Within harmonic transition-state theory on r²SCAN+rVV10//rev-vdW-DF2, cyclo[CH(O)CH2CH2CHCHCH2CH2CH]* + O* → cyclo[CCH2CH2CH(O)CHCH2CH2CH]* + OH* on Ru(0001) (remark: the same calculation in rev-vdW-DF2 missed its lab check on barriers) is found to have a log10 of the forward rate constant in s⁻¹ at 200 °C, per site at unit coverages of 0.3, a log10 of the forward rate constant in s⁻¹ at 300 °C, per site at unit coverages of 2.6, a log10 of the forward rate constant in s⁻¹ at 400 °C, per site at unit coverages of 4.2 and a log10 of the reverse rate coefficient in s⁻¹ per surface site at 300 °C, for unit coverages of the reacting species of 4.6.
Within harmonic transition-state theory on rev-vdW-DF2, the reaction Al(N(CH3)2)(CH3)* → Al(N(CH3)2)* + CH3* on Mo(110) (remark: this method missed its lab check on barriers) is found to have a log10(kf/s⁻¹) at 200 °C of 5.6, a log10(kf/s⁻¹) at 300 °C of 6.6, a log10(kf/s⁻¹) at 400 °C of 7.2 and a log10 of the reverse rate coefficient in s⁻¹ per surface site at 300 °C, for unit coverages of the reacting species of 5.9.